Computed values

- FeBiO (space group R-3m): GAM average DOS within approximately ±0.2 eV of the Fermi level 0.609 states/eV per atom, maximum site-projected spin moment 3.633 μ_B
- Sc3Ni intermetallic (space group Cmcm), ε_biax = -3% in the (001) plane: DFT (PBEsol) average DOS within approximately ±0.2 eV of the Fermi level 1.361 states/eV per atom, E_strain 12.93 meV per atom, average of the two in-plane principal stresses (tension taken as positive) -3.695 GPa
- FeCo2Pd intermetallic (space group P3m1): rMS-RPBEl average DOS within approximately ±0.2 eV of the Fermi level 0.855 states/eV per atom, average vF 3.299 10⁵ m/s, spin polarization ratio near the Fermi energy -65.09 %, maximum site-projected spin moment 2.813 μ_B
- Ti6RuBi intermetallic (space group Pm-3), at 6 gigapascals: r2SCAN+SOC (remark: doubtful: the average over energy may be far from the value at the Fermi level itself, and can even change the other way) average DOS within approximately ±0.2 eV of the Fermi level 1.178 states/eV per atom
- Sc3Mn2PtGe3 (scandium manganese platinum germanide) (space group Amm2), antiferromagnetic order between adjacent (010) planes: DFT (r2SCAN) average DOS within approximately ±0.2 eV of the Fermi level 0.712 states/eV per atom, maximum site-projected spin moment 3.684 μ_B, energy difference ΔE with respect to the ferromagnetically initialised state 16.90 meV per Mn atom
- Ga5N4P (space group I-4m2), +1% biaxial strain in the (001) plane, other dimensions held: DFT (PBEsol) average DOS within approximately ±0.2 eV of the Fermi level 0.051 states/eV per atom, E_strain 2.603 meV per atom, average of the two in-plane principal stresses (tension taken as positive) 3.350 GPa
- WMo2Pt (space group Amm2): DFT (PBEsol) average DOS within approximately ±0.2 eV of the Fermi level 0.807 states/eV per atom
- Ba2MgAgAl4 intermetallic (space group C2/m): TM average DOS within approximately ±0.2 eV of the Fermi level 0.690 states/eV per atom
- NaLi2WO4 (sodium lithium tungsten oxide) (space group I-42m): DFT (PBEsol) average DOS within approximately ±0.2 eV of the Fermi level 0.483 states/eV per atom
- Ta3WB3 (space group R3m), +0.75% uniaxial strain along [0001]: MS1 average DOS within approximately ±0.2 eV of the Fermi level 0.417 states/eV per atom
- UNi4Al intermetallic (space group F-43m), ε_biax = +2% in the (001) plane: LDA+SOC average DOS within approximately ±0.2 eV of the Fermi level 1.308 states/eV per atom, E_strain 7.089 meV per atom, average of the two in-plane principal stresses (tension taken as positive) 4.298 GPa
- Ti3Ru intermetallic (space group Fm-3m), at 2.5 gigapascals: BEEF-vdW average DOS within approximately ±0.2 eV of the Fermi level 1.355 states/eV per atom, average vF 3.010 10⁵ m/s, spin polarization ratio near the Fermi energy -14.93 %, maximum site-projected spin moment 0.987 μ_B
- Ba2ScS4 (barium scandium sulfide) (space group I4/mmm): BLYP (remark: doubtful: the average over energy may be far from the value at the Fermi level itself, and can even change the other way) average DOS within approximately ±0.2 eV of the Fermi level 1.076 states/eV per atom
- TaCuGa2 intermetallic (space group P4/mmm): DFT (PBEsol) average DOS within approximately ±0.2 eV of the Fermi level 0.227 states/eV per atom, average vF 7.396 10⁵ m/s, Voigt–Reuss–Hill shear modulus 81.82 GPa, isotropic Young's modulus in the Voigt–Reuss–Hill (VRH) scheme 210.1 GPa, elastic stiffness constant C11 248.4 GPa, elastic stiffness constant C12 118.6 GPa
- Sr6IrO (strontium iridium oxide) (space group P-31m), uniaxial strain ∥ [0001]: -0.8%: DFT (r2SCAN) average DOS within approximately ±0.2 eV of the Fermi level 0.621 states/eV per atom, E_strain 0.453 meV per atom, applied uniaxial stress (σ > 0 for tension) -0.482 GPa
- MoAu5 (space group P-62m), +1% biaxial strain in the (0001) plane: hybrid DFT (HSE06) (remark: doubtful: the run may have ended in a false, metastable or unconverged electronic or spin state) average DOS within approximately ±0.2 eV of the Fermi level 0.415 states/eV per atom, spin polarization ratio near the Fermi energy 14.16 %, maximum site-projected spin moment 1.405 μ_B, E_strain 3.185 meV per atom, average of the two in-plane principal stresses (tension taken as positive) 2.251 GPa